DFT results

1. Ba2Sc2CuAgSe6 (Pm): PET-OMat-S+D3(BJ) (machine-learned potential) bulk modulus 48 GPa
2. FeMgCs2H6 (P-3m1): PET-OMat-S (machine-learned potential) bulk modulus 19 GPa
3. NiCo3B4 (Pm): DFT-r2SCAN bulk modulus 312 GPa
4. Al7Ag3 (C2/m): DFT-PBEsol bulk modulus 95 GPa
5. Cr2Co5Ni (I4/mmm): MEAM (force field) bulk modulus 212 GPa
6. TiLu2MgO6 (R-3): MACE-MPA-0 (machine-learned potential) bulk modulus 126 GPa
7. In2Ag13 (P-1): PET-OMAD-S (machine-learned potential) bulk modulus 105 GPa
8. Zn2AuNi3 (P4/mmm): PET-OMat-S (machine-learned potential) bulk modulus 153 GPa